A15 SnTa3, r2SCAN structure / LAK + Boltzmann transport with a constant mean free path (remark: the same calculation in r2SCAN missed its lab check) / apparent carrier concentration from the magnitude of the mean Hall coefficient at 295 K 1.78 ×10²² cm⁻³ / Hall mobility μ_H at 295 K per nanometer of mean free path 3.00 cm²/Vs
gas-phase electron–GeCl3(NCO) collision process yielding the GeCl2(NCO)⁺ fragment ion, a neutral Cl atom and 2 free electrons / ωB97M-V//ωB97X-D3(BJ) (remark: not checked against measurements) / thermodynamic threshold (T = 0 K) 12.18 eV
clean Co(0001), gain peak (mostly the wag of CH2 bonded to C and S) in the infrared difference spectrum (after less before, reacting groups only, field normal to the surface, 20 cm-1 line width) of the step EtSH → SEt* + H* (EtSH dissociates at a bond to H), 0.8 nm² cell / r2SCAN+rVV10 (remark: such values missed their lab check in r2SCAN+rVV10; the product may have lower forms) / band position (harmonic approximation) 1240 cm⁻¹
tetragonal Ge3PdSr (I4mm), r2SCAN structure / GGA-PBEsol / Fermi velocity averaged over the Fermi surface 8.30 ×10⁵ m/s
clean Cu(110) surface after uptake of 8.4 H atoms/nm², 0.72 nm² cell / r2SCAN+rVV10 / N_broken (back bonds, per cell) 0.0
wurtzite GaN doped with 41.7% In on the cation sites, stress-free, one quasi-random Ga28In20N48 cell, lowest unconstrained path found for polarization reversal in 48 formula units / GGA-PBEsol (remark: not checked against measurements) / ferroelectric switching barrier 101.8 meV per formula unit
gallium arsenide, v_As-v_Ga, charge +1, spin 1/2, about Cs symmetry, nucleus: As with 4 Ga at 2.45 to 2.47 Å, 4.08 Å from the atom with the most spin, mean of 2 alike / HSE06 (remark: sensitive to the k-mesh) / C_Q(⁷⁵As) 18.6 MHz / quadrupolar asymmetry parameter η_Q 0.34 / Voronoi spin population of the atom 0.046 electrons / s-orbital spin population in the atom's PAW sphere 0.001 electrons / atomic p spin population ρ_p (PAW sphere) 0.027 electrons
aqueous equilibrium [Ga(H2O)6]³⁺ + C6H5O7³⁻ ⇌ [Ga(C6H5O7)(H2O)3] + 3 H2O, ligand, in any protonation state: citrate / PBE0-D3(BJ)/SMD//B3LYP-D4 with 12 explicit outer waters (remark: the same calculation in ωB97M-V/SMD missed its lab check; the method's mean absolute error on like measurements is 2.2 log units) / log10 of the association constant at 25 °C 17.2
Al(CH3)3Cl* + Rh(PF3)2* → Rh(CH3)(PF3)2* + Al(CH3)2Cl* on Rh(111) / harmonic transition-state theory on rev-vdW-DF2 (remark: this method missed its lab check on barriers; a pose with a barely broken bond is lower; a lower path, on which other bonds change too, may exist; only an estimate, as no saddle converged) / log10 of the forward reaction rate per site in s⁻¹ at unit coverages and 200 °C 7.7 / log10 of the forward reaction rate per site in s⁻¹ at unit coverages and 300 °C 8.4 / log10 of the forward reaction rate per site in s⁻¹ at unit coverages and 400 °C 8.8
sinoite (disilicon dinitride oxide), F_O-v_Si, charge -1, spin 1, about C1 symmetry, nucleus: N with 2 Si at 1.64 to 1.65 Å, 3.1 Å from the atom with the most spin / r2SCAN on HSE06 geometries (remark: in a test radical the isotropic part was over 25% off the all-electron value) / ¹⁴N isotropic hyperfine coupling constant 27.7 MHz / ¹⁴N dipolar HFCC A_dip (A∥ = A_iso + 2A_dip) 4.51 MHz
an adatom of Bi on free-standing monolayer 1T-SnSe2 / rev-vdW-DF2 (remark: depends on the cell's size; not checked against measurements) / binding energy of the free neutral atom to the sheet (positive if bound) 2.50 eV
the gas-phase dissociative ionization e⁻ + RuCp(CO)2 → RuCp(CO) + CO⁺ + 2 e⁻ / r2SCAN-D4//ωB97X-D3(BJ) (remark: not checked against measurements) / thermodynamic threshold (T = 0 K) 16.44 eV
RhAl (Pm-3m), antiphase boundary on (110), with a shift of 1/2[1-11], after sliding sideways from the ideal structure, under 2% compressive biaxial strain in the plane / PBEsol on r2SCAN geometries (remark: the same calculation in r2SCAN missed its lab check) / fault energy per unit area 643 mJ/m²
polar orthorhombic (Pca21) HfO2 with uncompensated vacancies on 1.56% of the O sites, (111) film at 0% biaxial strain, Hf32O63 cell, lowest unconstrained path found for polarization reversal in 32 formula units / GGA-PBEsol (remark: not checked against measurements; a path that begins at a vacancy wasn't tried) / ferroelectric switching barrier 52.2 meV per formula unit
Ru(0001) with a quarter monolayer of atomic oxygen adsorbed at hcp hollows in a (2×2) arrangement, Si atom (bonded to 4 C) of intact adsorbed SiMe4, coverage 0.99 per nm² / r2SCAN on r2SCAN+rVV10 geometries / Bader effective charge of silicon in the ground state 2.78 e
[Te(C3H2O4)(OH)5]− in water, octahedral, singlet, ligand bound by 1 carboxyl O; ligand, in any protonation state: malonate / ωB97M-V/SMD//B3LYP-D4 with no outer waters / q_IAO(Te) 2.81 e / intrinsic atomic orbital charge on the malonate ligand -1.42 e / mean IAO charge of the hydroxo ligands -0.48 e / IAO charge on the most positive H 0.421 e